First-principles data

Li3Ni2F10 (P2) by r²SCAN+U (remark: the magnetic order is undecided) → net spin moment 0.07 μB/atom